Within transition-state theory on PBEsol with r²SCAN+rVV10's prefactor, a single Mo adatom on Ta(110) with Pb in a quarter of its top layer (remark: not checked against measurements; the adatom is metastable, as it's lower once it enters or rearranges the surface; the added element's arrangement is assumed; the prefactor is assumed, and may be tenfold off) is found to have a per-path rate constant for adatom exchange with a surface atom at 25 °C of 3.9 s⁻¹, a per-path rate constant for adatom exchange with a surface atom at 100 °C of 990 s⁻¹, a per-path rate constant for adatom exchange with a surface atom at 250 °C of 540000 s⁻¹ and a per-path rate constant for adatom exchange with a surface atom at 400 °C of 1.8e+07 s⁻¹.
Within transition-state theory on RPBE with r²SCAN+rVV10's prefactor, a lone Mo adatom on an Ge-doped Mo(110) surface (1/4 of top-layer sites substituted) (remark: not checked against measurements; the added element's arrangement is assumed; the prefactor is assumed, and may be tenfold off) is found to have a per-path rate constant for adatom exchange with a surface atom at 25 °C of 2000 s⁻¹, a per-path rate constant for adatom exchange with a surface atom at 100 °C of 120000 s⁻¹, a per-path rate constant for adatom exchange with a surface atom at 250 °C of 1.4e+07 s⁻¹ and a per-path rate constant for adatom exchange with a surface atom at 400 °C of 1.9e+08 s⁻¹.
a single W adatom on Cu(110) was studied in transition-state theory on PBEsol with r²SCAN+rVV10's prefactor (remark: the same calculation in r2SCAN+rVV10 missed its lab check on barriers; the adatom is metastable, as it's lower once it enters or rearranges the surface; functionals disagree on its spin; the prefactor is assumed, and may be tenfold off; only a scale, as the barrier is under 3 kT), where its per-path rate constant for adatom exchange with a surface atom at 250 °C equals 3.1e+11 s⁻¹ and its per-path rate constant for adatom exchange with a surface atom at 400 °C equals 5.2e+11 s⁻¹.
Within transition-state theory on RPBE with r²SCAN+rVV10's prefactor, a single Cu adatom on W(110) with Au in a quarter of its top layer (remark: not checked against measurements; the added element's arrangement is assumed; the prefactor is assumed, and may be tenfold off) is found to have a per-path rate constant for adatom exchange with a surface atom at 25 °C of 370000 s⁻¹, a per-path rate constant for adatom exchange with a surface atom at 100 °C of 8.5e+06 s⁻¹, a per-path rate constant for adatom exchange with a surface atom at 250 °C of 3e+08 s⁻¹ and a per-path rate constant for adatom exchange with a surface atom at 400 °C of 2.1e+09 s⁻¹.
Within transition-state theory on r²SCAN+rVV10, a single Mo adatom on Ru(0001) with Bi in a quarter of its top layer (remark: not checked against measurements; the adatom is metastable, as it's lower once it enters or rearranges the surface; the program warned about an electronic state; the slab's magnetism may be an artefact; the clean slab's structure differs between functionals; the added element's arrangement is assumed; the prefactor is assumed, and may be tenfold off) is found to have a per-path rate constant for adatom exchange with a surface atom at 25 °C of 0.024 s⁻¹, a per-path rate constant for adatom exchange with a surface atom at 100 °C of 23 s⁻¹, a per-path rate constant for adatom exchange with a surface atom at 250 °C of 66000 s⁻¹ and a per-path rate constant for adatom exchange with a surface atom at 400 °C of 5.8e+06 s⁻¹.
Within transition-state theory on RPBE, a single Cu adatom on Co(0001) with Bi in a quarter of its top layer (remark: not checked against measurements; the adatom is metastable, as it's lower once it enters or rearranges the surface; the added element's arrangement is assumed; the prefactor is assumed, and may be tenfold off) is found to have a per-path rate constant for adatom exchange with a surface atom at 25 °C of 9.8 s⁻¹, a per-path rate constant for adatom exchange with a surface atom at 100 °C of 1800 s⁻¹, a per-path rate constant for adatom exchange with a surface atom at 250 °C of 710000 s⁻¹ and a per-path rate constant for adatom exchange with a surface atom at 400 °C of 1.9e+07 s⁻¹.
Within transition-state theory on r²SCAN+rVV10 with PBEsol's prefactor, a lone Rh adatom on an Si-doped Rh(111) surface (1/4 of top-layer sites substituted) (remark: not checked against measurements; the program warned about an electronic state; the slab's magnetism may be an artefact; the added element's arrangement is assumed; the prefactor is assumed, and may be tenfold off) is found to have a per-path rate constant for adatom exchange with a surface atom at 25 °C of 0.0019 s⁻¹, a per-path rate constant for adatom exchange with a surface atom at 100 °C of 2.1 s⁻¹, a per-path rate constant for adatom exchange with a surface atom at 250 °C of 6400 s⁻¹ and a per-path rate constant for adatom exchange with a surface atom at 400 °C of 550000 s⁻¹.
Within transition-state theory on r²SCAN+rVV10, a Pt monomer on Al(111) (remark: this method missed its lab check on barriers; the prefactor is assumed, and may be tenfold off) is found to have a per-path rate constant for adatom exchange with a surface atom at 25 °C of 1400 s⁻¹, a per-path rate constant for adatom exchange with a surface atom at 100 °C of 100000 s⁻¹, a per-path rate constant for adatom exchange with a surface atom at 250 °C of 1.3e+07 s⁻¹ and a per-path rate constant for adatom exchange with a surface atom at 400 °C of 2e+08 s⁻¹.